DFT results

Crystal, Space group, Functional, Result
Sr-Rh-Al compound SrRh2Al3, "Cmcm, orthorhombic", r²SCAN, heat of formation -0.82 eV atom⁻¹
In5P3Te3, Pmm2, HSE06, calculated Eg 0.31 eV